Relaxed structures from a DFT study of Cr on Si's site at the Frank partial of interstitial type in Si (Fd-3m)

They can include metastable forms and reference structures, such as a clean host or a free molecule. Learned potentials proposed many of the starting structures, and made any amorphous part.

The defect in the dipole's cell (CrSi623, charge -1, net moment 5 μB), relaxed in r2SCAN:
624
Lattice="20.0514 -20.3168 -0.0005 20.2121 20.3168 -0.0013 0 0 15.3992" pbc="T T T"
Si 25.352 -12.398 0.016
Si 25.37 -10.057 0.048
Si 18.649 -9.761 0.02
Si 14.118 -9.163 0.009
Si 20.899 -9.01 0.035
Si 14.141 -6.77 0.044
Si 27.828 2.882 0.02
Si 25.565 6.798 0.032
Si 18.799 9.018 0.033
Si 25.58 9.189 -0.001
Si 21.047 9.772 0.013
Si 14.332 12.395 0.022
Si 27.654 -9.532 0.086
Si 27.658 -7.155 0.094
Si 20.932 -6.658 0.068
Si 29.93 -6.614 0.078
Si 23.21 -5.967 0.082
Si 16.377 -5.898 0.064
Si 29.931 -4.248 0.138
Si 23.27 -3.588 0.112
Si 16.395 -3.517 0.111
Si 25.555 -2.871 0.135
Si 11.805 -2.811 0.119
Si 18.676 -2.737 0.115
Si 21.049 2.75 0.11
Si 23.328 3.532 0.097
Si 16.457 3.6 0.127
Si 23.334 5.914 0.053
Si 16.498 5.976 0.089
Si 9.777 6.557 0.123
Si 18.777 6.667 0.068
Si 12.042 7.135 0.107
Si 12.039 9.515 0.087
Si 14.322 10.051 0.052
Si 18.731 -0.364 0.178
Si 25.459 -0.439 0.151
Si 21.012 0.377 0.17
Si 14.169 2.891 0.158
Si 9.756 4.161 0.171
Si 27.619 0.444 0.289
Si 14.182 0.47 0.272
Si 11.918 -0.296 0.425
Si 8.294 -1.336 1.478
Si 6.005 -1.134 1.607
Si 5.944 1.127 1.663
Si 33.512 1.117 1.714
Si 31.19 1.285 1.653
Si 22.073 18.351 1.747
Si 19.725 -19.148 1.772
Si 6.385 -4.762 1.846
Si 8.504 -3.631 1.844
Si 35.758 -1.939 1.802
Si 33.618 -1.138 1.767
Si 3.833 1.956 1.753
Si 37.787 1.975 1.764
Si 22.124 16.01 1.843
Si 19.924 19.158 1.774
Si 24.112 -16.062 1.877
Si 17.549 -15.999 1.857
Si 19.745 -15.204 1.869
Si 26.439 -13.254 1.941
Si 13.065 -13.217 1.881
Si 19.75 -12.873 1.905
Si 15.252 -12.237 1.9
Si 21.986 -12.143 1.921
Si 15.273 -9.877 1.931
Si 10.811 -9.568 1.898
Si 17.503 -9.018 1.948
Si 10.859 -7.189 1.892
Si 33.32 -4.741 1.91
Si 35.61 -4.249 1.883
Cr 29.225 -0.51 1.88
Si 31.136 3.627 1.858
Si 6.357 4.738 1.9
Si 33.271 4.766 1.857
Si 28.841 7.224 1.893
Si 22.196 9.033 1.94
Si 28.887 9.601 1.894
Si 24.423 9.897 1.921
Si 17.703 12.152 1.921
Si 24.43 12.253 1.888
Si 19.936 12.884 1.9
Si 13.245 13.25 1.948
Si 26.614 13.23 1.869
Si 19.931 15.216 1.864
Si 28.739 -10.447 2.016
Si 22.016 -9.807 1.956
Si 24.292 -9.177 1.973
Si 30.996 -7.51 2.018
Si 24.332 -6.811 1.998
Si 17.529 -6.655 1.984
Si 26.611 -6.178 2.012
Si 12.983 -6.029 1.972
Si 19.794 -5.878 1.997
Si 26.741 -3.77 2.018
Si 12.975 -3.593 2.034
Si 19.837 -3.513 2.033
Si 29.032 -3.09 2.012
Si 22.131 -2.783 2.042
Si 15.238 -2.736 2.043
Si 24.5 2.749 2.024
Si 19.894 3.527 2.031
Si 26.758 3.618 2.009
Si 19.921 5.892 1.994
Si 26.724 6.053 1.962
Si 13.109 6.201 2.037
Si 22.183 6.671 1.975
Si 15.389 6.822 2.011
Si 8.692 7.492 2.033
Si 15.41 9.186 1.979
Si 17.684 9.816 1.956
Si 10.956 10.432 2.016
Si 22.177 -0.406 2.103
Si 24.464 0.347 2.128
Si 17.586 0.42 2.109
Si 17.605 2.797 2.054
Si 10.791 3.154 2.131
Si 13.072 3.795 2.073
Si 15.316 -0.341 2.168
Si 10.875 0.717 2.426
Si 8.821 -0.066 3.34
Si 5.024 -1.923 3.554
Si 7.144 1.597 3.584
Si 34.613 1.931 3.595
Si 20.741 -18.343 3.7
Si 32.444 -1.591 3.725
Si 2.868 -1.156 3.662
Si 36.818 -1.145 3.697
Si 30.765 0.126 3.689
Si 2.829 1.156 3.677
Si 36.775 1.17 3.675
Si 18.907 18.355 3.7
Si 20.823 -16.001 3.788
Si 23.04 -15.263 3.804
Si 16.45 -15.231 3.784
Si 16.426 -12.907 3.819
Si 23.076 -12.95 3.843
Si 18.641 -12.097 3.833
Si 11.96 -10.221 3.825
Si 9.71 -6.535 3.807
Si 5.179 -4.212 3.761
Si 9.729 -4.145 3.791
Si 32.235 -3.897 3.844
Si 7.44 3.881 3.821
Si 29.98 4.212 3.816
Si 34.49 4.227 3.771
Si 29.993 6.59 3.817
Si 32.128 7.734 3.812
Si 25.581 9.189 3.849
Si 27.742 10.258 3.82
Si 21.049 12.113 3.827
Si 27.785 12.622 3.799
Si 23.261 12.926 3.81
Si 16.611 12.956 3.843
Si 23.222 15.247 3.773
Si 16.637 15.27 3.806
Si 18.851 16.012 3.784
Si 25.355 -12.392 3.866
Si 25.375 -10.049 3.896
Si 18.656 -9.754 3.868
Si 27.658 -9.519 3.935
Si 14.122 -9.159 3.859
Si 20.907 -9.002 3.883
Si 27.661 -7.137 3.937
Si 14.143 -6.767 3.893
Si 20.947 -6.647 3.915
Si 23.231 -5.955 3.924
Si 16.379 -5.896 3.913
Si 29.921 -4.173 3.939
Si 23.31 -3.574 3.949
Si 25.623 -2.881 3.943
Si 23.337 3.531 3.939
Si 23.337 5.913 3.901
Si 16.498 5.977 3.938
Si 18.777 6.668 3.916
Si 25.567 6.798 3.881
Si 18.799 9.019 3.883
Si 12.037 9.516 3.939
Si 21.047 9.772 3.862
Si 14.321 10.05 3.903
Si 14.333 12.393 3.871
Si 29.924 -6.562 3.958
Si 16.398 -3.516 3.959
Si 11.804 -2.811 3.969
Si 18.68 -2.736 3.961
Si 25.785 -0.463 3.993
Si 18.737 -0.365 4.023
Si 21.021 0.376 4.01
Si 21.056 2.75 3.956
Si 14.169 2.891 4.007
Si 27.956 2.867 3.96
Si 16.457 3.601 3.976
Si 9.755 4.162 4.022
Si 9.775 6.558 3.973
Si 12.041 7.136 3.958
Si 14.18 0.47 4.12
Si 28.194 0.376 4.152
Si 11.916 -0.296 4.274
Si 8.29 -1.335 5.328
Si 6.002 -1.133 5.456
Si 5.94 1.127 5.514
Si 33.742 1.144 5.547
Si 31.481 1.433 5.5
Si 19.724 -19.145 5.622
Si 35.845 -1.954 5.632
Si 33.739 -1.12 5.587
Si 3.828 1.956 5.604
Si 37.786 1.979 5.612
Si 22.071 18.355 5.596
Si 19.921 19.16 5.621
Si 24.111 -16.062 5.727
Si 17.549 -15.995 5.705
Si 19.745 -15.203 5.717
Si 13.091 -13.187 5.735
Si 10.812 -9.567 5.749
Si 10.859 -7.189 5.742
Si 6.384 -4.761 5.696
Si 35.624 -4.254 5.734
Si 8.503 -3.63 5.693
Si 31.202 3.72 5.73
Si 6.356 4.739 5.75
Si 33.324 4.809 5.718
Si 28.887 9.606 5.748
Si 24.43 12.254 5.738
Si 19.936 12.885 5.748
Si 26.613 13.23 5.72
Si 19.931 15.217 5.712
Si 22.124 16.013 5.691
Si 26.439 -13.252 5.79
Si 19.752 -12.871 5.754
Si 15.272 -12.219 5.751
Si 21.987 -12.142 5.77
Si 15.282 -9.864 5.781
Si 22.017 -9.805 5.805
Si 24.293 -9.176 5.823
Si 17.511 -9.01 5.797
Si 17.536 -6.648 5.832
Si 12.983 -6.029 5.822
Si 19.802 -5.872 5.842
Si 33.331 -4.741 5.762
Si 19.921 5.892 5.842
Si 26.723 6.064 5.812
Si 22.184 6.67 5.822
Si 28.84 7.231 5.75
Si 22.197 9.033 5.789
Si 15.409 9.185 5.828
Si 17.683 9.817 5.804
Si 24.423 9.897 5.77
Si 17.702 12.153 5.77
Si 13.251 13.25 5.798
Si 28.741 -10.441 5.865
Si 31 -7.502 5.867
Si 24.325 -6.81 5.851
Si 26.607 -6.193 5.868
Si 26.661 -3.781 5.892
Si 12.975 -3.593 5.883
Si 19.849 -3.508 5.875
Si 28.94 -3.139 5.931
Si 22.148 -2.78 5.875
Si 15.238 -2.737 5.89
Si 22.229 -0.403 5.905
Si 24.546 0.346 5.904
Si 24.507 2.749 5.862
Si 17.606 2.796 5.9
Si 19.896 3.527 5.875
Si 26.751 3.631 5.86
Si 13.07 3.795 5.922
Si 13.108 6.202 5.886
Si 15.388 6.822 5.86
Si 8.693 7.495 5.882
Si 10.957 10.437 5.868
Si 15.316 -0.342 6.014
Si 17.586 0.419 5.952
Si 10.79 3.153 5.981
Si 28.867 -0.682 6.269
Si 10.871 0.716 6.276
Si 8.816 -0.065 7.191
Si 30.88 0.082 7.287
Si 5.022 -1.921 7.404
Si 7.139 1.597 7.435
Si 32.551 -1.583 7.509
Si 2.865 -1.156 7.513
Si 2.823 1.157 7.53
Si 34.677 1.948 7.49
Si 20.734 -18.343 7.556
Si 20.821 -16.001 7.639
Si 16.468 -15.223 7.641
Si 5.178 -4.21 7.611
Si 9.728 -4.145 7.641
Si 36.836 -1.145 7.557
Si 36.821 1.169 7.551
Si 34.514 4.24 7.637
Si 23.221 15.25 7.62
Si 18.857 16.011 7.637
Si 18.922 18.354 7.558
Si 23.039 -15.263 7.654
Si 16.434 -12.901 7.673
Si 23.076 -12.949 7.693
Si 25.356 -12.391 7.716
Si 18.646 -12.095 7.685
Si 11.959 -10.225 7.676
Si 25.376 -10.048 7.747
Si 18.656 -9.754 7.719
Si 14.121 -9.16 7.709
Si 20.904 -9.005 7.733
Si 14.143 -6.768 7.743
Si 9.71 -6.535 7.657
Si 32.254 -3.875 7.682
Si 7.439 3.881 7.671
Si 29.963 4.191 7.668
Si 23.336 5.91 7.747
Si 29.985 6.577 7.67
Si 25.564 6.801 7.731
Si 32.125 7.728 7.662
Si 18.798 9.019 7.73
Si 25.579 9.192 7.699
Si 21.045 9.774 7.709
Si 27.741 10.26 7.673
Si 21.049 12.115 7.675
Si 14.336 12.393 7.721
Si 27.784 12.624 7.651
Si 23.259 12.93 7.656
Si 16.614 12.954 7.695
Si 16.643 15.268 7.661
Si 27.661 -9.519 7.787
Si 27.661 -7.136 7.794
Si 20.936 -6.653 7.766
Si 29.925 -6.557 7.805
Si 23.216 -5.965 7.779
Si 16.38 -5.896 7.761
Si 29.94 -4.157 7.839
Si 23.268 -3.588 7.809
Si 16.399 -3.515 7.805
Si 25.557 -2.881 7.825
Si 11.804 -2.812 7.818
Si 18.683 -2.736 7.803
Si 21.042 0.375 7.829
Si 21.055 2.749 7.799
Si 27.901 2.84 7.803
Si 23.334 3.526 7.781
Si 16.455 3.6 7.821
Si 16.497 5.975 7.786
Si 9.775 6.558 7.822
Si 18.775 6.668 7.762
Si 12.041 7.136 7.808
Si 12.038 9.517 7.789
Si 14.322 10.049 7.753
Si 25.554 -0.455 7.926
Si 18.75 -0.365 7.854
Si 14.168 2.889 7.853
Si 9.754 4.161 7.871
Si 14.177 0.469 7.965
Si 11.915 -0.297 8.121
Si 27.807 0.315 8.104
Si 8.287 -1.335 9.178
Si 5.998 -1.133 9.309
Si 31.382 1.349 9.269
Si 33.735 -1.112 9.438
Si 5.936 1.127 9.366
Si 33.668 1.149 9.376
Si 19.733 -19.146 9.49
Si 6.383 -4.758 9.546
Si 8.503 -3.629 9.543
Si 35.841 -1.948 9.485
Si 3.822 1.955 9.458
Si 37.799 1.979 9.493
Si 22.127 16.011 9.543
Si 22.077 18.353 9.451
Si 19.929 19.159 9.481
Si 24.109 -16.063 9.577
Si 17.555 -15.995 9.562
Si 19.75 -15.204 9.571
Si 26.439 -13.253 9.64
Si 13.081 -13.204 9.585
Si 19.752 -12.872 9.607
Si 15.264 -12.229 9.601
Si 21.987 -12.144 9.622
Si 15.277 -9.872 9.632
Si 10.811 -9.568 9.6
Si 17.505 -9.016 9.647
Si 10.86 -7.19 9.592
Si 33.328 -4.737 9.609
Si 35.623 -4.25 9.583
Si 31.186 3.656 9.565
Si 6.355 4.739 9.599
Si 33.304 4.786 9.567
Si 28.838 7.224 9.603
Si 22.193 9.036 9.635
Si 28.887 9.602 9.598
Si 24.416 9.908 9.614
Si 17.706 12.15 9.621
Si 24.425 12.262 9.584
Si 19.939 12.884 9.599
Si 26.611 13.234 9.569
Si 13.252 13.253 9.645
Si 19.935 15.216 9.564
Si 28.74 -10.443 9.716
Si 22.013 -9.808 9.656
Si 24.289 -9.181 9.674
Si 31 -7.496 9.719
Si 24.315 -6.817 9.703
Si 17.527 -6.654 9.683
Si 26.595 -6.201 9.723
Si 12.984 -6.03 9.671
Si 19.79 -5.88 9.694
Si 26.632 -3.791 9.749
Si 12.975 -3.593 9.731
Si 19.826 -3.516 9.729
Si 22.114 -2.787 9.736
Si 15.239 -2.737 9.738
Si 17.601 2.795 9.745
Si 24.472 2.752 9.721
Si 19.888 3.527 9.719
Si 26.73 3.62 9.714
Si 19.917 5.892 9.688
Si 26.716 6.059 9.66
Si 13.11 6.197 9.733
Si 22.177 6.672 9.665
Si 15.39 6.819 9.709
Si 8.693 7.494 9.732
Si 15.412 9.182 9.677
Si 17.686 9.815 9.655
Si 10.956 10.44 9.715
Si 28.911 -3.153 9.803
Si 22.135 -0.409 9.783
Si 17.585 0.419 9.787
Si 24.398 0.353 9.815
Si 10.791 3.152 9.83
Si 13.073 3.791 9.771
Si 15.315 -0.342 9.856
Si 28.822 -0.712 10.093
Si 10.876 0.715 10.125
Si 8.822 -0.065 11.039
Si 30.831 0.068 11.126
Si 5.019 -1.921 11.259
Si 32.519 -1.589 11.345
Si 7.144 1.596 11.281
Si 34.6 1.928 11.343
Si 20.735 -18.345 11.422
Si 2.862 -1.157 11.371
Si 36.829 -1.145 11.412
Si 2.824 1.156 11.389
Si 36.765 1.168 11.401
Si 18.916 18.355 11.412
Si 20.822 -16.002 11.493
Si 23.04 -15.265 11.506
Si 16.455 -15.233 11.491
Si 23.074 -12.951 11.544
Si 16.425 -12.91 11.523
Si 18.638 -12.101 11.535
Si 11.957 -10.23 11.526
Si 9.71 -6.533 11.506
Si 5.178 -4.21 11.463
Si 9.73 -4.144 11.49
Si 32.243 -3.883 11.53
Si 7.44 3.88 11.52
Si 29.959 4.162 11.507
Si 34.498 4.226 11.488
Si 29.989 6.556 11.515
Si 32.121 7.721 11.511
Si 25.572 9.206 11.539
Si 27.738 10.264 11.519
Si 21.049 12.113 11.528
Si 27.784 12.626 11.498
Si 23.26 12.927 11.511
Si 16.615 12.954 11.543
Si 23.222 15.248 11.475
Si 16.643 15.269 11.508
Si 18.856 16.011 11.485
Si 25.354 -12.394 11.566
Si 25.373 -10.051 11.598
Si 18.649 -9.76 11.569
Si 27.658 -9.524 11.637
Si 14.118 -9.164 11.559
Si 20.898 -9.011 11.584
Si 27.655 -7.142 11.647
Si 14.139 -6.772 11.593
Si 20.927 -6.66 11.617
Si 23.206 -5.972 11.631
Si 16.375 -5.899 11.612
Si 21.031 2.752 11.649
Si 27.881 2.829 11.649
Si 23.304 3.541 11.631
Si 23.322 5.922 11.594
Si 16.499 5.975 11.637
Si 18.778 6.666 11.615
Si 25.547 6.822 11.565
Si 18.799 9.018 11.582
Si 12.041 9.507 11.63
Si 21.047 9.771 11.562
Si 14.324 10.046 11.599
Si 14.339 12.389 11.567
Si 29.919 -6.563 11.658
Si 29.928 -4.162 11.706
Si 23.25 -3.596 11.661
Si 16.391 -3.519 11.658
Si 25.534 -2.889 11.682
Si 11.806 -2.812 11.667
Si 18.669 -2.739 11.659
Si 18.704 -0.367 11.71
Si 20.969 0.378 11.691
Si 14.171 2.889 11.705
Si 16.459 3.598 11.673
Si 9.755 4.16 11.72
Si 9.776 6.556 11.671
Si 12.043 7.129 11.652
Si 25.508 -0.463 11.77
Si 14.187 0.469 11.816
Si 27.766 0.293 11.924
Si 11.922 -0.296 11.971
Si 8.294 -1.335 13.027
Si 6.006 -1.133 13.157
Si 5.948 1.127 13.215
Si 33.589 1.134 13.244
Si 31.285 1.303 13.173
Si 19.702 -19.147 13.34
Si 35.817 -1.947 13.332
Si 33.702 -1.127 13.286
Si 3.837 1.955 13.306
Si 37.755 1.971 13.344
Si 22.062 18.354 13.307
Si 19.91 19.158 13.341
Si 24.112 -16.062 13.428
Si 17.544 -16.002 13.413
Si 19.741 -15.209 13.421
Si 13.073 -13.215 13.434
Si 10.809 -9.568 13.447
Si 10.859 -7.19 13.441
Si 6.385 -4.76 13.396
Si 35.621 -4.252 13.428
Si 8.505 -3.63 13.393
Si 31.168 3.63 13.418
Si 6.357 4.737 13.449
Si 33.288 4.773 13.416
Si 28.835 7.224 13.44
Si 28.886 9.601 13.442
Si 24.429 12.254 13.438
Si 26.613 13.232 13.419
Si 19.93 15.217 13.415
Si 22.123 16.012 13.395
Si 26.439 -13.255 13.49
Si 19.746 -12.877 13.456
Si 15.256 -12.235 13.451
Si 21.981 -12.149 13.472
Si 15.273 -9.876 13.481
Si 22.008 -9.813 13.506
Si 24.283 -9.188 13.525
Si 17.502 -9.02 13.498
Si 17.524 -6.658 13.533
Si 12.983 -6.03 13.522
Si 19.786 -5.883 13.546
Si 33.333 -4.749 13.451
Si 26.689 3.676 13.521
Si 19.919 5.892 13.544
Si 26.698 6.09 13.483
Si 22.18 6.671 13.524
Si 22.195 9.034 13.49
Si 15.411 9.185 13.528
Si 17.685 9.816 13.506
Si 24.421 9.897 13.471
Si 17.703 12.153 13.472
Si 19.936 12.885 13.451
Si 13.254 13.243 13.488
Si 28.74 -10.449 13.565
Si 31.007 -7.53 13.553
Si 24.308 -6.825 13.553
Si 26.587 -6.212 13.575
Si 26.618 -3.806 13.6
Si 12.974 -3.593 13.583
Si 19.823 -3.519 13.581
Si 22.11 -2.788 13.591
Si 15.237 -2.737 13.592
Si 22.094 -0.41 13.616
Si 24.334 0.361 13.636
Si 17.602 2.796 13.603
Si 24.451 2.761 13.556
Si 19.891 3.527 13.581
Si 13.073 3.794 13.622
Si 13.11 6.2 13.584
Si 15.39 6.821 13.56
Si 8.692 7.49 13.581
Si 10.96 10.418 13.554
Si 28.891 -3.172 13.67
Si 15.315 -0.342 13.717
Si 17.583 0.42 13.658
Si 10.792 3.153 13.68
Si 28.709 -0.723 13.945
Si 10.879 0.716 13.974
Si 8.825 -0.067 14.889
Si 30.735 -0.058 15.026
Si 5.027 -1.923 15.104
Si 7.149 1.596 15.133
Si 32.492 -1.629 15.195
Si 2.871 -1.157 15.214
Si 2.83 1.155 15.228
Si 34.541 1.911 15.209
Si 20.742 -18.345 15.254
Si 20.821 -16.003 15.34
Si 16.445 -15.239 15.34
Si 5.179 -4.211 15.312
Si 9.729 -4.145 15.341
Si 36.783 -1.149 15.275
Si 36.722 1.165 15.26
Si 29.932 4.171 15.34
Si 34.485 4.214 15.335
Si 27.785 12.621 15.348
Si 23.222 15.247 15.323
Si 18.85 16.012 15.337
Si 18.882 18.357 15.269
Si 23.039 -15.266 15.355
Si 23.073 -12.953 15.393
Si 16.42 -12.914 15.372
Si 18.634 -12.104 15.384
Si 11.956 -10.228 15.374
Si 9.71 -6.535 15.356
Si 32.235 -3.922 15.368
Si 7.442 3.881 15.371
Si 29.983 6.562 15.358
Si 32.115 7.724 15.357
Si 27.741 10.258 15.368
Si 21.049 12.113 15.377
Si 23.261 12.926 15.36
Si 16.61 12.957 15.395
Si 16.636 15.272 15.36
